Calculations on a Si dangling bond (backed by two Si and one Ge, a model of the Pb1 centre) near the interface of SiO₂ on fully strained Si₀.₇₅Ge₀.₂₅(001) (a_∥ = a_Si) (1.0 Å into the Si0.75Ge0.25 from interface 1, Fermi level at the VBM of Si0.75Ge0.25, against H2 molecules) with HSE06 (remark: one site in one model; not checked against measurements) yield a formation energy from the H-passivated site (charge +1) of 1.18 eV, a formation energy from the H-passivated site (charge 0) of 1.06 eV and a formation energy from the H-passivated site (charge -1) of 1.84 eV.
Calculations on a Si dangling bond (backed by three Si, a centre of the Pb family) near the interface of SiO₂ on (111)-oriented Si (structure model 2) (1.6 Å into the Si from interface 1, E_F at the Si VBM (p-type limit), against H₂ molecules) with HISS (remark: one site in one model; not checked against measurements) yield a formation energy from the H-passivated site (charge +1) of 1.10 eV, a formation energy from the H-passivated site (charge 0) of 1.26 eV and a formation energy from the H-passivated site (charge -1) of 2.54 eV.
With r2SCAN, we obtain for a C dangling bond (backed by three Si, a C adatom over a second-layer C) near the interface of SiO2 on the polar faces of 4H-SiC (model 2) (0.4 Å into the amorphous SiO2 from interface 1, the Si face, (0001), of 4H-SiC against SiO2, Fermi level at the VBM of 4H-SiC, against H2 molecules) (remark: one site in one model; not checked against measurements) a formation energy from the H-passivated site (charge +1) of 0.23 eV, a formation energy from the H-passivated site (charge 0) of 2.28 eV and a formation energy from the H-passivated site (charge -1) of 5.22 eV.
Calculations on a dangling bond on a Si atom back-bonded to two Si atoms and one O atom near the HfO₂/SiO₂/Si(001) interface (model 2) (0.6 Å into the Si from interface 4, the lower (001) face of Si against SiO2, Fermi level at the VBM of Si, against H2 molecules) with HISS (remark: one site in one model; not checked against measurements) yield a formation energy from the H-passivated site (charge +1) of 1.14 eV, a formation energy from the H-passivated site (charge 0) of 1.45 eV and a formation energy from the H-passivated site (charge -1) of 2.94 eV.